Within r²SCAN ΔSCF on r²SCAN+rVV10 geometries, a Cl atom (bonded to In) of intact adsorbed InCl3 on clean Ir(111) (at a coverage of 0.98/nm²) (remark: not checked against measurements; at best metastable, as a reacted form is lower) is found to have a Cl 2p3/2 BE shift, initial-state part (adsorbate-free surface WF added, reference: Cl bonded to In in gas-phase InCl3) of -0.69 eV.